Calculated properties

[HSE06 hybrid DFT] ordered Ga0.25Al0.75P (space group No. 215), Ba-for-Al substitution (Ba_Al), an ordered alloy, with the pure elements as reservoirs (remark: a lower state may be missing; not checked against measurements): formation energy for E_F in the middle of the band gap = 2.87 eV, lowest-formation-energy charge state at midgap = -1 e, charge-state +2 formation energy (E_F at the VB maximum) = 2.19 eV, charge-state +1 formation energy (E_F at the VB maximum) = 2.46 eV, charge-state 0 formation energy (E_F at the VB maximum) = 2.98 eV, charge-state -1 formation energy (E_F at the VB maximum) = 4.03 eV
[r²SCAN with HSE06 band edges] Aurivillius-phase SrBi2Ta2O9 (space group Cmc21), Pt on Sr's site, with the pure elements as reservoirs (remark: not checked against measurements): formation energy for E_F in the middle of the band gap = 8.33 eV, lowest-formation-energy charge state at midgap = 0.00 e
[rev-vdW-DF2 with HSE06 band edges] ordered ZnSe0.25S0.75 (space group No. 215), Nb-for-Zn substitution (Nb_Zn), an ordered alloy, with the pure elements as reservoirs (remark: not checked against measurements): formation energy for E_F in the middle of the band gap = 1.89 eV, lowest-formation-energy charge state at midgap = 1 e
[r²SCAN with HSE06 band edges] MgZn7Se8 (space group F-43m), Er on Zn's site, an ordered alloy, on the 4b site with 4 Se neighbours at a mean 2.47 Å, with the pure elements as reservoirs (remark: the guest's 4f shell is frozen; not checked against measurements): formation energy for E_F in the middle of the band gap = -1.99 eV, lowest-formation-energy charge state at midgap = 1 e
[rev-vdW-DF2 with HSE06 band edges] ordered AlSb0.125As0.875 (space group No. 216), Mn-for-Al substitution (Mn_Al), an ordered alloy, on the 16e site with 3 As + 1 Sb neighbours at a mean 2.49 Å, with the pure elements as reservoirs (remark: not checked against measurements): formation energy for E_F in the middle of the band gap = 1.52 eV, lowest-formation-energy charge state at midgap = 0.00 e
[HSE06 hybrid DFT] tungsten trioxide (space group No. 14), Re-for-W substitution (Re_W), with the pure elements as reservoirs (remark: a lower state may be missing; a hybrid suits this metal reservoir poorly; not checked against measurements): formation energy for E_F in the middle of the band gap = 1.87 eV, lowest-formation-energy charge state at midgap = 1 e, charge-state +1 formation energy (E_F at the VB maximum) = 0.29 eV, charge-state -1 formation energy (E_F at the VB maximum) = 5.54 eV
[r²SCAN+rVV10 with HSE06 band edges] ordered GeSe0.75S0.25 (space group No. 2), N interstitial (N_i), an ordered alloy, with the pure elements as reservoirs (remark: a lower state may be missing; not checked against measurements): formation energy for E_F in the middle of the band gap = 1.70 eV, lowest-formation-energy charge state at midgap = -1 e
[r²SCAN with HSE06 band edges] ordered Ga0.875Al0.125As (space group No. 216), Zn interstitial (Zn_i), an ordered alloy, with the pure elements as reservoirs (remark: a lower state may be missing; not checked against measurements): formation energy for E_F in the middle of the band gap = 2.35 eV, lowest-formation-energy charge state at midgap = 2 e
[r²SCAN+rVV10 with HSE06 band edges] BiSbTe3 (space group P2/m), Ir on Bi's site, an ordered alloy, with the pure elements as reservoirs (remark: an unsure finite-size correction; not checked against measurements): formation energy for E_F in the middle of the band gap = 0.73 eV, lowest-formation-energy charge state at midgap = 0.00 e
[r²SCAN with HSE06 band edges] Si2CN4 (space group Aea2), Zn on Si's site, with the pure elements as reservoirs (remark: not checked against measurements): formation energy for E_F in the middle of the band gap = 3.79 eV, lowest-formation-energy charge state at midgap = -2 e
[r²SCAN with HSE06 band edges] zircon (ZrSiO4), Cu-for-Zr substitution (Cu_Zr), with the pure elements as reservoirs (remark: not checked against measurements): formation energy for E_F in the middle of the band gap = 10.54 eV, lowest-formation-energy charge state at midgap = -2 e
[rev-vdW-DF2 with HSE06 band edges] tetragonal PbTiO3 (space group P4mm), Ba on Pb's site, with the pure elements as reservoirs (remark: not checked against measurements): formation energy for E_F in the middle of the band gap = -4.17 eV, lowest-formation-energy charge state at midgap = 0.00 e
[rev-vdW-DF2 with HSE06 band edges] ordered In0.75Al0.25As (space group No. 215), Se-for-As substitution (Se_As), an ordered alloy, with the pure elements as reservoirs (remark: not checked against measurements): formation energy for E_F in the middle of the band gap = -0.66 eV, lowest-formation-energy charge state at midgap = 1 e
[rev-vdW-DF2 with HSE06 band edges] 2H-MoTe2 (space group P63/mmc), interstitial N, with the pure elements as reservoirs (remark: a lower state may be missing; not checked against measurements): formation energy for E_F in the middle of the band gap = 1.74 eV, lowest-formation-energy charge state at midgap = 0.00 e
[rev-vdW-DF2 with HSE06 band edges] ScAl7N8 (space group Cm), interstitial Ar, an ordered alloy, with the pure elements as reservoirs (remark: a lower state may be missing; not converged with the cell's size; not checked against measurements): formation energy for E_F in the middle of the band gap = 8.73 eV, lowest-formation-energy charge state at midgap = 0.00 e
[HSE06 hybrid DFT] zinc-blende ZnS (space group F-43m), Ti on Zn's site, with the pure elements as reservoirs (remark: a hybrid suits this metal reservoir poorly; not checked against measurements): formation energy for E_F in the middle of the band gap = -0.47 eV, lowest-formation-energy charge state at midgap = 1 e, charge-state +2 formation energy (E_F at the VB maximum) = -2.77 eV, charge-state +1 formation energy (E_F at the VB maximum) = -2.16 eV, charge-state 0 formation energy (E_F at the VB maximum) = -0.28 eV
[r²SCAN+rVV10 with HSE06 band edges] ordered Mg0.75Cd0.25Te (space group No. 215), Hf-for-Mg substitution (Hf_Mg), an ordered alloy, with the pure elements as reservoirs (remark: not checked against measurements): formation energy for E_F in the middle of the band gap = 1.87 eV, lowest-formation-energy charge state at midgap = 2 e
[rev-vdW-DF2 with HSE06 band edges] Al4Sb3As (space group P-43m), Te on As's site, an ordered alloy, with the pure elements as reservoirs (remark: not checked against measurements): formation energy for E_F in the middle of the band gap = 0.37 eV, lowest-formation-energy charge state at midgap = 1 e
[rev-vdW-DF2 with HSE06 band edges] LiNbO3-type lithium tantalate, C interstitial (C_i), with the pure elements as reservoirs (remark: a lower state may be missing; not checked against measurements): formation energy for E_F in the middle of the band gap = 0.78 eV
[HSE06 hybrid DFT] ordered In0.25Al0.75As (space group No. 215), Gd-for-In substitution (Gd_In), an ordered alloy, with the pure elements as reservoirs (remark: the guest's 4f shell is frozen; not checked against measurements): formation energy for E_F in the middle of the band gap = -0.72 eV, lowest-formation-energy charge state at midgap = 0.00 e, charge-state 0 formation energy (E_F at the VB maximum) = -0.72 eV
[rev-vdW-DF2 with HSE06 band edges] ordered Hf0.5Zr0.5O2 (space group No. 4), Br-for-O substitution (Br_O), an ordered alloy, on the 2a site with 2 Zr + 1 Hf + 1 O neighbours at a mean 2.21 Å, with the pure elements as reservoirs (remark: not converged with the cell's size; not checked against measurements): formation energy for E_F in the middle of the band gap = 5.88 eV, lowest-formation-energy charge state at midgap = 1 e
[r²SCAN with HSE06 band edges] luzonite Ga0.75Al0.25As, Hf-for-Ga substitution (Hf_Ga), an ordered alloy, with the pure elements as reservoirs (remark: not checked against measurements): formation energy for E_F in the middle of the band gap = 0.60 eV, lowest-formation-energy charge state at midgap = 1 e
[r²SCAN with HSE06 band edges] MgZnO2 (space group Pmc21), Be on Mg's site, an ordered alloy, with the pure elements as reservoirs (remark: not checked against measurements): formation energy for E_F in the middle of the band gap = 0.42 eV, lowest-formation-energy charge state at midgap = 0.00 e